First-principles data

| compound | symmetry | system | functional | remark | result |
|---|---|---|---|---|---|
| corundum V2O3 | R-3c | Sn substituting for V, 1 in 16 | r²SCAN | - | density of states within about 0.4 eV of the Fermi level 0.437 states/eV per atom; spin polarisation near the Fermi level 99.50 %; net spin moment of the cell 31 μB; largest spin moment on one atom 1.728 μB |
| Au4AgCu2 | Pbam | Pd substituting for Au (12-fold site), 1 in 16 | MS-PBEl | - | density of states within about 0.4 eV of the Fermi level 0.321 states/eV per atom |
| trigonal Hf2NiCu3Ga2 | P3m1, #156 | neutral Cu_Ga (next to 6 Cu), 32 atoms/cell | r²SCAN | - | density of states within about 0.4 eV of the Fermi level 0.444 states/eV per atom |
| orthorhombic LaPd4Zn | Cmmm, #65 | - | r2SCAN+SOC | - | density of states within about 0.4 eV of the Fermi level 0.349 states/eV per atom |
| Pt3Al | P4/mbm | Mg substituting for Al, 1 in 8 | GAM | - | density of states within about 0.4 eV of the Fermi level 0.615 states/eV per atom |
| tetragonal BaAg4As2 | P4_2/mnm, #136 | S_As, 1 in every 8 substituted | r²SCAN | - | density of states within about 0.4 eV of the Fermi level 0.198 states/eV per atom |
| orthorhombic MoPt6Ni5 | Cmmm, #65 | - | HSEsol | - | density of states within about 0.4 eV of the Fermi level 0.430 states/eV per atom; spin polarisation near the Fermi level -15.05 %; largest spin moment on one atom 1.051 μB |
| Ta3WS6Te2 | P1 | - | rVV10 | - | density of states within about 0.4 eV of the Fermi level 0.532 states/eV per atom |
| rhombohedral Mg3Ag4Al | R-3m, #166 | Cd_Al, 1 in every 4 substituted | HISS | - | density of states within about 0.4 eV of the Fermi level 0.230 states/eV per atom |
| orthorhombic Zr5TiZn6 | Cmmm, #65 | - | HSE12 | - | density of states within about 0.4 eV of the Fermi level 0.272 states/eV per atom |
| tetragonal Zr2TiNbN4 | P4mm, #99 | neutral Vac_N (next to 1 Ti and 5 Zr), 32 atoms/cell | HSE | - | density of states within about 0.4 eV of the Fermi level 0.327 states/eV per atom |
| trigonal Ru4IrNi2 | P3m1, #156 | - | WC | - | density of states within about 0.4 eV of the Fermi level 1.148 states/eV per atom |
| monoclinic Ti4Nb3 | P2_1/m, #11 | neutral Vac_Ti (site 1 of 4), 28 atoms/cell | r²SCAN | - | density of states within about 0.4 eV of the Fermi level 1.336 states/eV per atom |
| orthorhombic PbSn2HgTe4 | Pmmm, #47 | - | r²SCAN | - | density of states within about 0.4 eV of the Fermi level 0.260 states/eV per atom |
| monoclinic Ag2ZnAlTe4 | C2, #5 | - | optB88-vdW | - | density of states within about 0.4 eV of the Fermi level 0.522 states/eV per atom |
| rhombohedral Sr2Rh3Pt | R-3m, #166 | neutral Vac_Rh, 24 atoms/cell | r2SCAN+D3(BJ)-ATM | - | density of states within about 0.4 eV of the Fermi level 0.720 states/eV per atom |
| tetragonal Nb2Ge | I4/mcm, #140 | Zr_Nb, 1 in every 16 substituted | HSEsol | - | density of states within about 0.4 eV of the Fermi level 0.517 states/eV per atom |
| MgAg5Bi2Se8 | P-42m | middle pair | LDA | - | density of states within about 0.4 eV of the Fermi level 0.544 states/eV per atom |
| monoclinic Zr2TaTe6 | C2/m, #12 | - | r²SCAN | - | density of states within about 0.4 eV of the Fermi level 0.441 states/eV per atom |
| tetragonal Mn5CoNi4 | P4/m, #83 | - | GGA-PBEsol | - | density of states within about 0.4 eV of the Fermi level 0.763 states/eV per atom; spin polarisation near the Fermi level -16.69 %; largest spin moment on one atom 3.446 μB |
| tetragonal MoCo3Si5 | I-4m2, #119 | neutral Si_Co (next to 8 Si), 36 atoms/cell | LDA | - | density of states within about 0.4 eV of the Fermi level 0.354 states/eV per atom |
| cubic PuCo2 | Fd-3m, #227 | Ru_Co, 25% Ru substitution | GGA-PBEsol | doubtful | density of states within about 0.4 eV of the Fermi level 2.232 states/eV per atom; spin polarisation near the Fermi level 68.66 %; net spin moment of the cell 6.786 μB; largest spin moment on one atom 4.498 μB |
| orthorhombic Sr2Au4InSn3 | C222, #21 | Pt_Au (site 2 of 3), 1 in every 12 substituted | GGA-PBEsol | - | density of states within about 0.4 eV of the Fermi level 0.422 states/eV per atom |
| cubic VMo | Fd-3m, #227 | neutral Va_Mo, 32 atoms/cell | WC | - | density of states within about 0.4 eV of the Fermi level 1.009 states/eV per atom |
| tetragonal CaLa2CoBi | P4/mmm, #123 | - | rMS-RPBEl | - | density of states within about 0.4 eV of the Fermi level 0.583 states/eV per atom |
| monoclinic MoW6Al | C2/m, #12 | - | HISS | - | density of states within about 0.4 eV of the Fermi level 0.369 states/eV per atom |
| Zr2Ti2VC5 | R-3m | Si substituting for C (next to 3 Ti and 3 Zr), 1 in 20 | SOGGA | - | density of states within about 0.4 eV of the Fermi level 0.286 states/eV per atom |
| rhombohedral Ti2WTa2C5 | R3m, #160 | - | OFR2 | - | density of states within about 0.4 eV of the Fermi level 0.312 states/eV per atom |
| Ba2ZrFeO6 | Fm-3m | Sr substituting for Ba, 1 in 6 | r²SCAN | - | density of states within about 0.4 eV of the Fermi level 0.180 states/eV per atom; spin polarisation near the Fermi level 76.83 %; net spin moment of the cell 12 μB; largest spin moment on one atom 3.434 μB |
| tetragonal LaSc2Zn | P4/mmm, #123 | neutral Vac_La, 32 atoms/cell | r²SCAN | - | density of states within about 0.4 eV of the Fermi level 1.180 states/eV per atom |
| hexagonal CaNiPd3Ga6 | P-6m2, #187 | - | HSE | - | density of states within about 0.4 eV of the Fermi level 0.289 states/eV per atom; energy of mixing from CaPd4Ga6 and CaNi4Ga6 in the P-6m2 structure -16.05 meV/atom |
| hexagonal Y4GaN3 | P6_3/mmc, #194 | neutral Vac_Y (6-fold site), 48 atoms/cell | r2SCAN+D3(BJ) | doubtful | density of states within about 0.4 eV of the Fermi level 0.243 states/eV per atom |